harmonic transition-state theory on r2SCAN+rVV10//rev-vdW-DF2 gives the reaction Ru(PhEt)(chd)* → Ru(cyclo[CH2CHCHCHCHCH])(PhEt)* + H* on Ru(10-15) precovered with 5.9 O per nm² (1.69 nm² cell, PhEt: ethylbenzene, chd: 1,3-cyclohexadiene) (remark: the same calculation in rev-vdW-DF2 missed its lab check on clean surfaces' barriers; the layer rearranges into a higher form than its reference, and a lower one may exist; the search may have missed a lower arrangement of the layer; may be too fast, as any rise to the separated fragments isn't counted) a log10 γ (reaction probability per gas-phase collision with the surface, no blocking by the layer, 300 °C) of 0.0.
HSE06 gives the point defect Al_Y in cubic yttrium(III) oxide (charge +1, spin 1/2, on the Y site with 6 O at a mean 2.28 Å, about C1 symmetry, nucleus: Y with 6 O at 2.23 to 2.40 Å, 2.34 Å from the atom with the most spin) a site spin magnetisation (Voronoi-cell integration) of -0.007 electrons, a spin-up minus spin-down s occupation in the atom's PAW sphere of -0.001 electrons, a p-projected spin magnetization within the atom's PAW sphere of -0.005 electrons and a d-projected spin magnetization within the atom's PAW sphere of -0.007 electrons.